Computed values

1. isolated Mo adatom on C11b-phase MoSi2(110) with Mo/Si termination, unreconstructed surface: GGA-PBEsol (remark: the same calculation in r2SCAN missed its lab check on pure metals' adatoms; its lowest form is Mo on Si's site plus Si adatom; this ideal face wouldn't be stable in equilibrium; may not be converged with the cell's size) diffusion activation energy parallel to [-110], including the defect formation energy, for the stoichiometric crystal at 300 °C 3.84 eV, ΔEf + ΔEm for diffusive transport perpendicular to [-110], stoichiometric crystal at 300 °C 3.76 eV